Calculated properties

Sc6Ga2BAl3N12 (space group P31m) | B3LYP (remark: doubtful: it includes the strain energy of another functional's geometry) | ΔH_mix relative to Sc2GaAlN4 (P3m1) and Sc2BAlN4 (P3m1) -14.27 meV atom⁻¹
Sc6GaB2Al3N12 (space group P31m) | SevenNet-0 (machine-learned potential) (remark: doubtful: the cell and its end members may not have kept one structure) | ΔH_mix relative to Sc2GaAlN4 (P3m1) and Sc2BAlN4 (P3m1) -13.41 meV atom⁻¹